We ran DFT (r2SCAN) on Sb4Ta2O11 (P-1, No. 2) (+3% equibiaxial strain in (001), other strain components zero) and found that its mean nearest-neighbour (NN) spacing is 1.961 Å and its shortest center-to-vertex distance in the Sb coordination polyhedron is 1.975 Å.
We ran DFT (r2SCAN) on InGeP (R3m) (on the lattice of NaGeP) and found that its mean nearest-neighbour (NN) spacing is 2.618 Å and its In-site bond length averaged over the 14 nearest neighbours is 3.362 Å.
When ordered In0.75Ga0.25As0.5Sb0.5 (Pmm2, No. 25) (+3% equibiaxial strain in (001), other strain components zero) is calculated with DFT (r2SCAN), the mean nearest-neighbour (NN) spacing is 2.725 Å, the shortest center-to-vertex distance in the As coordination polyhedron is 2.618 Å and the longest As–neighbour distance in the first coordination sphere is 2.721 Å.
When beta-dimolybdenum nitride (+1.2% shear deformation between [110] and [001]) is calculated with DFT (r2SCAN), the mean nearest-neighbour (NN) spacing is 2.092 Å, the shortest center-to-vertex distance in the N coordination polyhedron is 2.092 Å and the longest N–neighbour distance in the first coordination sphere is 2.133 Å.
We ran r2SCAN+D3(BJ) on In2Ga4Te3S3 (Cm, No. 8) (+2.25% shear deformation between [010] and [001]) and found that its mean nearest-neighbour (NN) spacing is 2.482 Å, its shortest center-to-vertex distance in the Ga coordination polyhedron is 2.318 Å and its longest Ga–neighbour distance in the first coordination sphere is 2.703 Å.
We ran DFT-PBEsol on cubic K2SnCl6 (Fm-3m) (-2.25% uniaxial strain along [110], other dimensions held) and found that its mean nearest-neighbour (NN) spacing is 2.655 Å, its shortest center-to-vertex distance in the Sn coordination polyhedron is 2.432 Å and its longest Sn–neighbour distance in the first coordination sphere is 2.438 Å.
When Ba3Al2In4 (C2/m, No. 12) (in the Sr3Al2In4 lattice) is calculated with DFT-PBEsol, the mean nearest-neighbour (NN) spacing is 2.960 Å and the mean first-shell distance at the Ba site is 3.531 Å.
When Ti3FePdNi3 (P4mm, No. 99) (in the Mn3FePdNi3 lattice) is calculated with DFT-PBEsol, the mean nearest-neighbour (NN) spacing is 2.491 Å and the Ti-site bond length averaged over the 12 nearest neighbours is 2.609 Å.
We ran DFT (r2SCAN) on Si3C2Sn (P3m1) (+1.5% biaxial strain in the (0001) plane, other dimensions held) and found that its mean nearest-neighbour (NN) spacing is 2.036 Å, its shortest center-to-vertex distance in the Sn coordination polyhedron is 2.178 Å and its longest Sn–neighbour distance in the first coordination sphere is 2.219 Å.
We ran DFT-PBEsol on Co2Ir3Al4 (Pmmm, No. 47) (120° magnetic spiral) and found that its mean nearest-neighbour (NN) spacing is 2.485 Å.
When MnFe3C4 (Pmm2, No. 25) (in the MnFe3B4 lattice) is calculated with DFT-PBEsol (remark: doubtful: a control may not isolate what it is meant to, or may not be quite as described), the mean nearest-neighbour (NN) spacing is 1.877 Å and the C-site bond length averaged over the 2 nearest neighbours is 1.885 Å.
We ran DFT (r2SCAN) on Sb2B2P3As (P3m1, No. 156) (in the Al2B2P3As lattice) and found that its mean nearest-neighbour (NN) spacing is 2.140 Å and its Sb-site bond length averaged over the 4 nearest neighbours is 2.518 Å.